[r2SCAN] AsGaGe2Si4 [C2/m]: ΔE_f = -0.02 eV atom⁻¹
[Boltzmann equation in r²SCAN, with In's mass set to 63.5] A-site-ordered spinel Cr4CuInS8, temperature: 300, mass of: In, mass: 63.5: mean phonon Γ/ω at 300 K (r2SCAN BTE, atomic mass of one species altered) = 0.81 %, wave-like tunneling fraction of the lattice thermal conductivity at 300 K from the Boltzmann transport equation in r2SCAN with the mass of one element altered = 1.56 %, four-phonon scattering fraction for heat-carrying modes at 300 K from the Boltzmann transport equation with r2SCAN and an altered atomic mass for one element = 6.0 %, phonon MFP at 50% κ_L accumulation at 300 K from the r2SCAN BTE with the atomic mass of one element modified = 146.6 nm